{"compound": "YCuMo2O8", "space_group": "P-1, triclinic", "method": "r²SCAN", "remark": "without LO-TO splitting", "highest Γ-point phonon frequency [cm-1]": 883}
{"compound": "BeHg2Zn2Te5", "space_group": "R3m, rhombohedral", "method": "GGA-PBEsol", "remark": "without LO-TO splitting", "highest Γ-point phonon frequency [cm-1]": 468}
{"compound": "AuGeAs2", "space_group": "C2/m", "method": "HSE", "remark": "without LO-TO splitting", "highest Γ-point phonon frequency [cm-1]": 262}
{"compound": "CoPd5", "space_group": "P-62m, hexagonal", "method": "GGA-PBEsol", "remark": "without LO-TO splitting", "highest Γ-point phonon frequency [cm-1]": 233}
{"compound": "wurtzite MgTe", "system": "(0001) in-plane biaxial strain of -0.75%", "method": "PET-OMAD-S+D3(BJ) (machine-learned potential)", "remark": "without LO-TO splitting", "highest Γ-point phonon frequency [cm-1]": 277}
{"compound": "AcF2I", "space_group": "P-3m1, trigonal", "system": "-2.4% strain along the [1-100] axis, no transverse cell relaxation", "method": "r²SCAN+D3(BJ)", "remark": "without LO-TO splitting", "highest Γ-point phonon frequency [cm-1]": 353}
{"compound": "Ru2Al3", "space_group": "P-3m1", "method": "r²SCAN", "remark": "without LO-TO splitting", "highest Γ-point phonon frequency [cm-1]": 371}
{"compound": "NaBO2", "space_group": "C2/c", "method": "r²SCAN+D3(BJ)", "remark": "without LO-TO splitting", "highest Γ-point phonon frequency [cm-1]": 1265}
{"compound": "Cd2Mg2S3Se", "space_group": "Pmm2", "method": "PET-OMat-S (machine-learned potential)", "remark": "without LO-TO splitting", "highest Γ-point phonon frequency [cm-1]": 357}
{"compound": "Zr2Al3Ge", "space_group": "Pmm2, orthorhombic", "method": "GGA-PBEsol", "remark": "without LO-TO splitting", "highest Γ-point phonon frequency [cm-1]": 463}
{"compound": "Hf2Ti2O", "space_group": "P4/mmm, tetragonal", "system": "fixed Hf2Zr2O cell", "method": "GGA-PBEsol", "remark": "without LO-TO splitting", "highest Γ-point phonon frequency [cm-1]": 432}
{"compound": "Ti2SSeTe2", "space_group": "P3m1", "system": "-2.4% biaxial strain in the (0001) plane", "method": "rVV10", "remark": "without LO-TO splitting", "highest Γ-point phonon frequency [cm-1]": 343}